First-principles data

formula	symmetry	case	theory	result
Co₅FeMn₆	Immm	-	r²SCAN	maximum magnetic moment on an individual atom 3.18 μB; net magnetization 1.89 T; modulus of the electron spin polarization P(E_F) 88 %
Cs₂O₅Os	Fmm2	-	r²SCAN	formation energy from the elements -1.5 eV atom⁻¹
CeSnPN	R-3m	-	r²SCAN+rVV10	computed bandgap energy 0.3 eV
C₃OS₄Sc₈	R3̄m	wavelength: 633, thickness: 10	PBEsol, from the optical spectrum	Drude plasma frequency 3.84 eV